compound; system; method; remark; result
hydroxylated (0001) surface of α-Al2O3 with a bridging OH density of 15.3 nm⁻²; reaction O-H* + Ga2Cl6 → O-Ga2Cl5* + HCl (first ligand exchange), 1.37 nm² cell; HSE06-D3(BJ)//r²SCAN+rVV10; "r2SCAN+rVV10 missed its lab check on barriers; a barrierless path may exist; a higher saddle may lie on the way; other bonds change too; the path ends above the lowest product, and the step's own rise may be far lower"; overall reaction barrier, maximum energy rise from any state to a subsequent state, including product desorption 1.44 eV
Ru(10-10) + 1.1 Cl nm⁻² (terrace); etch step *RuCl + *Cl → RuCl2(g) (the Ru is an adatom, and takes Cl from the terrace), 0.92 nm² cell; r²SCAN+rVV10; "not checked against measurements; r2SCAN+rVV10's magnetism here may be an artefact; the open-shell product is less sure; the saddle may be that of another motion"; overall activation energy with desorption included, taken as the largest climb from any state to a later one 6.02 eV
inward diffusion of O at the Si-terminated TaSi2(10-12) surface; the most weakly bound atom of an adsorbed layer of 9.8 O atoms/nm² (10 per cell), with the others left on the surface, from its most stable site on the surface to that up to 2.15 Å deep; rev-vdW-DF2; "not checked against measurements; metastable, as a structure with one of the layer's atoms under the surface lies lower; a whole plane shifted sideways, so it may depend on the slab's size"; "Ea (overall, without ZPE) 2.26 eV; barrier zero-point correction ΔZPE -0.04 eV; attempt frequency ν0 (T = 300 °C) 7.9e+12 s⁻¹"
H-covered Si(110) with one adatom bound to each topmost Si; etch step (*Si)(*SiH)2Si• + Cl2(g) → (*Si)(*SiH)2SiCl + Cl(g) (the dangling bond taking Cl from Cl2), 1.25 nm² cell; HSE06-D3(BJ)//r²SCAN+rVV10; "this method missed its lab check on barriers; no saddle was found; other bonds change too; semilocal DFT tends to lower or remove radicals' barriers; the barrier from the intact adsorbed state is unknown"; effective barrier (largest energy rise from an earlier to a later state along the pathway, including desorption) 1.70 eV
low-cristobalite SiO2(101) with 4.9 NH2 per square nanometre; etch step (*O)3SiF + HF(g) + NH3(g) → (*O)2SiF2 + *OH + NH3(g) (HF breaking the Si-O back bond, with NH3 as the proton's relay), 1.63 nm² cell; HSE06-D3(BJ)//r²SCAN+rVV10 with a CCSD(T) cluster correction; "r2SCAN+rVV10 missed its lab check on barriers; a better way to the gas may need less; the surface is metastable, as it has a lower form"; effective barrier (largest energy rise from an earlier to a later state along the pathway, including desorption) 1.17 eV
inward hopping of O atoms at the stepped (211) facet of Rh; the most weakly bound atom of an adsorbed layer of 9.9 O atoms/nm² (7 per cell), with the others left on the surface, from its most stable site on the surface to that up to 2.15 Å deep; r²SCAN+rVV10 on rescaled rev-vdW-DF2 geometries; "not checked against measurements; the slab may have a lower magnetic state; the saddle leads to a state with another adatom moved"; Ea (overall, without ZPE) 1.19 eV
outward diffusion of S at the Si-terminated hexagonal MoSi2(10-11) surface; 1.4 S atoms/nm², from its most stable site up to 2.15 Å deep to that on the surface; rev-vdW-DF2; "not checked against measurements; a host atom moved far off its site; metastable, as a structure with a displaced host atom lies over 1 eV lower; a lower minimum on the inner side makes the barrier from there higher; the saddle leads to a state with a displaced host atom"; "Ea (overall, without ZPE) 0.05 eV; barrier zero-point correction ΔZPE -0.01 eV; attempt frequency ν0 (T = 300 °C) 4.9e+12 s⁻¹"